Calculated properties

Compound  Symmetry  Method  Remark  Bulk-to-shear modulus ratio  vl [km s⁻¹]  Shear-wave speed cs [km s⁻¹]  Average sound velocity [km s⁻¹]  T_Debye [K]  Lower limit of lattice thermal conductivity [W/(m·K)]
VNb6Tl2Cl18  R-3  r2SCAN+U  -  1.69  3.62  2.08  2.31  242  0.54
PbAgEr  P-62m  r2SCAN  metallic, and in good metals electrons carry most of the heat  2.13  3.33  1.79  2.00  206  0.46
FeNa3S3  P21/c  r2SCAN  -  2.15  4.44  2.38  2.66  283  0.66
Tm2Co3Ga9  Cmcm  r2SCAN  metallic, and in good metals electrons carry most of the heat  1.63  5.04  2.93  3.25  391  0.99